Calculations on Ga4Al2PSb5 (P3m1) with r2SCAN+rVV10+SOC yield a volume per atom of 27.3 Å³/atom.
Calculations on potassium aurate (C2/m) with DFT-PBEsol yield a conduction-band effective mass of 0.84 mₑ.
With DFT (r2SCAN), we obtain for Cd4Hg2Se2TeS3 (C2) (4 GPa) a volume per atom of 26.4 Å³/atom.
Calculations on BaSbP (Cmmm) (4.5 GPa) with DFT (r2SCAN) (remark: doubtful) yield an electronic density of states near the Fermi level (within about 0.2 eV) of 0.254 states/eV per atom.